Computed values

| Crystal | Case | Functional | Remark | Difference of the Ge 2p binding energy from that of gaseous GeH4 (the solid's counted from the valence band maximum of Ge, and the gas's from the vacuum level) [eV] |
|---|---|---|---|---|
| GeO2 on (001) germanium | mean line of the regular Ge atoms inside the Ge in a stack | r²SCAN ΔSCF on HSE06 geometries | one small model of the interface | -7.45 |